Simulation summary

hybrid DFT (HSE06) gives the C_{P} defect in SrGe₂P₂ in #105 a trap level E_t − E_v (0/−) of 0.08 eV and a trap depth E_c − E_t (0/−) of 1.04 eV.
hybrid DFT (HSE06) gives the Cl_{Se} defect in 2H ε-GaSe (Wyckoff site 2g, x = 0, y = 0, z = 0.35) a trap level E_t − E_v (+/0) of 1.24 eV, a trap depth E_c − E_t (+/0) of 0.60 eV, a trap level E_t − E_v (0/−) of 1.31 eV and a trap depth E_c − E_t (0/−) of 0.53 eV.
hybrid DFT (HSE06) gives Se vacancy in GaPSeS3 in P1 a trap level E_t − E_v (−/2−) of 2.30 eV and a trap depth E_c − E_t (−/2−) of 0.83 eV.
DFT (r2SCAN) gives the F_{O}–Va_{O} complex in monoclinic HfO₂ a trap level E_t − E_v (3+/2+) of 2.71 eV, a trap level E_t − E_v (2+/+) of 3.05 eV, a trap level E_t − E_v (+/0) of 4.17 eV, a trap level E_t − E_v (0/−) of 4.54 eV and a trap level E_t − E_v (−/2−) of 4.71 eV.
DD-RSH-CAM predicts that the Va_{Mg} defect in CdMgSi₂P₄ in #82 (remark: further charges may be stable) has a trap level E_t − E_v (−/2−) of 0.98 eV and a trap depth E_c − E_t (−/2−) of 1.23 eV.
hybrid DFT (HSE06) predicts that Mg on W's site in 2H-WSe2 in P63/mmc (remark: further charges may be stable) has a trap level E_t − E_v (0/−) of 0.34 eV, a trap depth E_c − E_t (0/−) of 1.18 eV, a trap level E_t − E_v (−/2−) of 1.17 eV and a trap depth E_c − E_t (−/2−) of 0.35 eV.
DFT (r2SCAN) gives the Fe_{Ga}–Fᵢ complex in hexagonal GaN (remark: Fe_Ga–F_i can rearrange into a lower defect) a trap level E_t − E_v (0/−) of 0.98 eV.
r2SCAN with HSE06 band edges gives the C_{O} defect in SmOF in #166 (remark: further charges may be stable; 4f levels left out) a trap level E_t − E_v (4+/2+) of 2.46 eV, a trap depth E_c − E_t (4+/2+) of 3.78 eV, a trap level E_t − E_v (2+/0) of 3.07 eV, a trap depth E_c − E_t (2+/0) of 3.17 eV, a trap level E_t − E_v (0/−) of 3.33 eV and a trap depth E_c − E_t (0/−) of 2.91 eV.
r2SCAN with HSE06 band edges gives the Va_{Se} defect in pyrite-type MgSe₂ in #205 a trap level E_t − E_v (0/−) of 2.11 eV and a trap depth E_c − E_t (0/−) of 0.53 eV.
hybrid DFT (HSE06) gives the Va_{Mg} defect in Mg₃Cs₄H₁₀ in #64 (8f site at (0, 0.12, 0.84)) a trap level E_t − E_v (2+/0) of 1.95 eV, a trap depth E_c − E_t (2+/0) of 2.32 eV, a trap level E_t − E_v (0/2−) of 3.02 eV and a trap depth E_c − E_t (0/2−) of 1.25 eV.
r2SCAN with HSE06 band edges gives the Hᵢ defect in TaLaBa₂O₆ in #12 a trap level E_t − E_v (+/−) of 3.80 eV and a trap depth E_c − E_t (+/−) of 1.30 eV.
r2SCAN with HSE06 band edges predicts that the Hᵢ defect in Os₂Mg₄LiH₁₃ in #194 has a trap level E_t − E_v (+/−) of 2.89 eV and a trap depth E_c − E_t (+/−) of 1.70 eV.